Q: What does HSE give for monoclinic Ba6AgO2 (barium silver oxide) (space group No. 12)?
A: The crystallographic density Dx is 4.29 g/cm3 and the ΔE vs. competing phases is 135 meV per atom.

Task: estimate the HSE result for orthorhombic InSbSe (space group No. 62).
Answer: calculated bandgap energy 1.4 eV